Calculated properties

When the recoil ejection of SiH from the surface of Si(111), with one H on each top Si atom, then modified (added H: 1.7 per nm²) (kick along the outward normal to the group SiH as a whole, which has 3 Si-Si bonds to the surface and whose Si lies 1.50 Å below the highest atom, 1.15 nm² cell at 0 K, one trajectory after a recoil of 9.896 eV) is calculated with r²SCAN molecular dynamics, the net spin moment inside the atomic spheres of the SiH at 97.69 fs is 0.26 μB.